With HSE06+D3(BJ), we obtain for a bromine-for-tellurium substitution (site 2 of 2) in ordered W0.5Mo0.5SeTe [P-3m1] (1 in 16) (remark: doubtful: it includes the strain energy of another functional's geometry) a substitution energy of 0.33 eV. Calculations on ordered InP0.6As0.4 [C2] with EV93 (remark: doubtful) yield a mean electronic relative permittivity of 10.59 and a long-wavelength refractive index (mean over directions) of 3.255. With rVV10, we obtain for Ti3Mo2 [R-3m] (remark: doubtful: it includes the strain energy of another functional's geometry) a formation energy of -0.09 eV/atom. With PBEsol+DMFT, we obtain for NbNi14Zn [P4/mmm] a largest lasting moment of a d shell in the paramagnet of 0.352 μB and a largest instantaneous moment of a d shell of 1.743 μB. Calculations on PtCu4 [I4/mmm] with PBEsol yield a theoretical band gap of 0.00 eV. Calculations on CaPbMoO5 [Imm2] with BEEF-vdW yield a median energy of the optical transitions of 6.383 eV. Calculations on Zn4Sb3PI4 [Cm] with PBE0 (remark: doubtful: it includes the strain energy of another functional's geometry) yield an energy of mixing from ZnSbI and ZnPI in the Cmcm structure of -0.069 meV/atom. With r2SCAN, we obtain for MoIr3 [P63/mmc] a lattice constant a of 5.511 Å and a lattice constant c of 4.397 Å. As measured, it has a = 5.487, c = 4.385 Å (MgCd3 type). With r2SCAN, we obtain for a neutral bismuth monovacancy in Mg2AlBiO6 [R3] (40-atom cell) a mean outward shift of the defect site's first shell of neighbours of 0.182 Å and a largest shift of a host atom of 0.268 Å. With r2SCAN, we obtain for Mn2Fe2Co (0001) [R-3m] (9.9 Å film) a density of states within about 0.2 eV of the Fermi level of 1.235 states/eV per atom. Calculations on an aluminum-for-germanium substitution in CuTiGe [I4/mmm] (1 in 18) with MACE-MPA-0 (machine-learned potential) yield a substitution energy of 0.71 eV. With MACE-MPA-0 (machine-learned potential), we obtain for neutral antisite indium on the zirconium sublattice (site 2 of 5) in ordered Zr3In0.75Ga0.25 [P4/mmm] (32-atom cell, from the pure elements) a formation energy of -0.16 eV. With PET-OMat-S (machine-learned potential), we obtain for Tl substituting for Ga in BaSr2Ga2Al3 [P63/mmc] (1 in 8) a substitution energy of 0.27 eV. Calculations on La substituting for Ba in Ba2WInO6 [Fm-3m] (1 in 8) with r2SCAN (remark: doubtful: the average over energy may be far from the value at the Fermi level itself, and can even change the other way) yield a density of states within about 0.4 eV of the Fermi level of 0.595 states/eV per atom. With PBEsol, we obtain for BaIrRhB2 (100) [I-4m2] (3.9 Å film) a work function of 4.44 eV. Calculations on a (010)-oriented slab of Ta5Ru (about 14 Å thick ({110} on the underlying cubic axes), with Hf for the outermost Ta) with AM05 yield a work function of 3.98 eV. Calculations on Ir2Co3 (110) [I4/mmm] (3.7 Å film) with HSE06 (remark: doubtful: it includes the strain energy of another functional's geometry) yield a surface energy of 2.40 J/m2. With r2SCAN+D3(BJ), we obtain for In2S3 [Cm] (remark: doubtful) a mean electron effective mass of 0.42 m_e. Calculations on Y4CuIn (100) [P2_1/m] (10.4 Å film) with PBEsol yield a work function of 3.27 eV. With HISS, we obtain for Mn4AlC2As (11-20) [P-6m2] (4.4 Å film) a theoretical band gap of 0.00 eV. With PBE0, we obtain for a tin-for-bismuth substitution in KBiO2 [C2/c] (1 in 8) a theoretical widest gap near the Fermi level of 2.294 eV, a theoretical gap between filled and empty levels of 2.294 eV, a net spin moment of the cell of 1 μB and a largest spin moment on one atom of 0.126 μB. With HSE06, we obtain for ordered Cd0.375Zn0.625Te [R3m] a lattice constant a of 7.707 Å, a lattice constant b of 4.450 Å and a lattice constant c of 29.35 Å. Calculations on NbVW2Si2C6 [Cm] with BEEF-vdW yield a density of states within about 0.4 eV of the Fermi level of 0.380 states/eV per atom. With HISS+SOC, we obtain for AgGaTe2 (11-20) [R3m] (8.9 Å film) an ionization energy of 5.67 eV. With r2SCAN, we obtain for the neutral hydrogen interstitial in CsK2ScP2O8 [P-3m1] (28-atom cell) a largest shift of a host atom of 0.481 Å. With LDA, we obtain for Ba4Cd4P4Br3Cl [R3m] (remark: doubtful: it includes the strain energy of another functional's geometry) a formation energy of -1.22 eV/atom. With PBEsol, we obtain for a (111)-oriented slab of Fr2PtI6 (about 13 Å thick (on the ordered crystal's own axes), with Cs for the outermost Fr) a mean distance to the nearest neighbour of 2.956 Å, a height between the outermost atoms of 9.665 Å and a distance from a replaced site to the nearest atom of the rest of the film of 3.857 Å. Calculations on CaPtP (11-20) [P-6m2] (22.1 Å film) with HISS yield a work function of 4.10 eV. With r2SCAN, we obtain for an arsenic-for-tellurium substitution (site 3 of 3) in a sheet of ScSb5Se6Te3 (1 in 9) a lattice constant a of 4.060 Å, a lattice constant b of 21.31 Å, a height between the outermost atoms of 7.059 Å, a mean distance from the doped site to its 3 nearest neighbours of 2.697 Å and a change in area per atom of -0.856 %. Calculations on SrCaHgAs2 [Cmc21] with r2SCAN yield a formation energy of -1.08 eV/atom. With rev-vdW-DF2, we obtain for a neutral lanthanum monovacancy in La2Ir3PtSn4 [P-4m2] (30-atom cell, from the pure elements) (remark: doubtful: it includes the strain energy of another functional's geometry) a formation energy of 4.19 eV. With r2SCAN, we obtain for LaPtBN (100) [P4/nmm] (7.6 Å film) a work function of 3.00 eV.